First-principles data

cobalt(II) oxide (CoO) (Pm$\bar{3}$n, No. 223), double counting: following, kelvin: 600 by PBEsol+DMFT at 600 K, paramagnetic -> DMFT band gap in the paramagnetic phase 2.7 eV, largest long-lived local moment along one axis in paramagnetic DMFT 2.90 Bohr magnetons, largest equal-time local moment along one axis in DMFT 2.90 Bohr magnetons
CsNiO$_{2}$ (I$\bar{4}$2d, No. 122), double counting: following, bands: r2scan, kelvin: 600 by r2SCAN+DMFT at 600 K, paramagnetic -> DMFT band gap in the paramagnetic phase 0.0 eV, largest long-lived local moment along one axis in paramagnetic DMFT 0.67 Bohr magnetons, largest equal-time local moment along one axis in DMFT 1.59 Bohr magnetons
bixbyite nickel(III) oxide, double counting: following, bands: r2scan, kelvin: 600 by r2SCAN+DMFT at 600 K, paramagnetic -> DMFT band gap in the paramagnetic phase 0.0 eV, largest long-lived local moment along one axis in paramagnetic DMFT 0.90 Bohr magnetons, largest equal-time local moment along one axis in DMFT 1.41 Bohr magnetons
FeSiO$_{4}$ (Cmcm, No. 63), double counting: following, bands: pbesol, kelvin: 600 by PBEsol+DMFT at 600 K, paramagnetic -> DMFT band gap in the paramagnetic phase 0.6 eV, largest long-lived local moment along one axis in paramagnetic DMFT 3.88 Bohr magnetons, largest equal-time local moment along one axis in DMFT 3.99 Bohr magnetons
Ca7Ru2O12 (R32), double counting: following, bands: pbesol, kelvin: 600 by PBEsol+DMFT at 600 K, paramagnetic -> DMFT band gap in the paramagnetic phase 1.2 eV, largest long-lived local moment along one axis in paramagnetic DMFT 2.33 Bohr magnetons, largest equal-time local moment along one axis in DMFT 2.65 Bohr magnetons